Simulation summary

The (100) surface of Ti13Ni6Pt12N6 [Pm-3m] was studied in DFT (r2SCAN), where its surface energy equals 1.89 J/m².
Within r2SCAN+rVV10, the (111) surface of DyAl3C3 [Pnma] is found to have a surface energy of 2.05 J/m².
the Ti2VW(2 1 0) surface [Fm-3m, cubic] was studied in r2SCAN+rVV10, where its surface energy equals 2.66 J/m².
Within r2SCAN+rVV10, the Mg2HgS3(0 1 0) surface [Cmc2_1, orthorhombic] is found to have a surface energy of 0.57 J/m².
the tantalum(IV) oxide(0 0 1) surface [I4_1/a, tetragonal] was studied in DFT (r2SCAN), where its surface energy equals 1.27 J/m².
the Ta3NbSi2(1 0 1) surface [Fmm2, orthorhombic] was studied in DFT (r2SCAN), where its surface energy equals 2.61 J/m².
the Mg3Pt5B(11-20) surface [P-62m, hexagonal] was studied in DFT (r2SCAN), where its surface energy equals 1.53 J/m².
the AuBe5-type HfNi5(2 1 0) surface was studied in DFT (r2SCAN), where its surface energy equals 2.56 J/m².
Within r2SCAN+rVV10, the In2(CN2)3(10-11) surface [R-3c, rhombohedral] is found to have a surface energy of 0.80 J/m².
Within r2SCAN+rVV10, the (100) surface of Al2SbAs [Pmn21] is found to have a surface energy of 0.81 J/m².
the RbAcSiO4(1 1 1) surface [Pnma, orthorhombic] was studied in DFT (r2SCAN), where its surface energy equals 0.83 J/m².
Within DFT (r2SCAN), the (20-21) surface of hexagonal Pd2Ge [P-62m] is found to have a surface energy of 1.34 J/m².
Within DFT (r2SCAN), the GdIn7Se19S(1 0 0) surface [P2_1, monoclinic] is found to have a surface energy of 0.12 J/m².
the Na4Ag4GaAl7O16(0 1 -1) surface [P1, triclinic] was studied in DFT (r2SCAN) (remark: may be polar), where its surface energy equals 1.33 J/m².
The (001) surface of AgZn2AlS4 [I-42m] was studied in DFT (r2SCAN), where its surface energy equals 0.63 J/m².
the beta-Zn(OH)Cl(1 0 2) surface was studied in DFT (r2SCAN), where its surface energy equals 0.30 J/m².